{"compound": "TiW3", "space_group": "P2/m", "method": "HSE06", "density of states within about 0.2 eV of the Fermi energy [states/eV per atom]": 0.655, "avg. Fermi velocity vF [10⁵ m/s]": 4.726}
{"compound": "HgPb3S3Se", "space_group": "Pmmm", "method": "mBEEF", "density of states within about 0.2 eV of the Fermi energy [states/eV per atom]": 0.084}
{"compound": "V3Cu", "space_group": "Pm-3n", "method": "PBEsol+SOC", "density of states within about 0.2 eV of the Fermi energy [states/eV per atom]": 1.635, "largest single-site spin moment (m_max) [Bohr magnetons]": 0.211, "maximum absolute site-resolved orbital moment m_orb [Bohr magnetons]": 0.009}
{"compound": "NaO3 (sodium ozonide)", "space_group": "P2_1", "system": "+1% uniaxial deformation along [001], cell otherwise fixed", "method": "PBEsol", "density of states within about 0.2 eV of the Fermi energy [states/eV per atom]": 1.168}
{"compound": "AgGaMg6", "space_group": "I4/mmm", "method": "r²SCAN", "density of states within about 0.2 eV of the Fermi energy [states/eV per atom]": 0.322}
{"compound": "HfN2Ta", "space_group": "I4_1/amd", "method": "r2SCAN+rVV10", "density of states within about 0.2 eV of the Fermi energy [states/eV per atom]": 0.372}
{"compound": "SiZn3", "space_group": "Cmmm", "method": "WC", "density of states within about 0.2 eV of the Fermi energy [states/eV per atom]": 0.278, "avg. Fermi velocity vF [10⁵ m/s]": 13.23}
{"compound": "CSi6Sn", "space_group": "P3m1", "method": "v2-sregTM", "density of states within about 0.2 eV of the Fermi energy [states/eV per atom]": 0.161}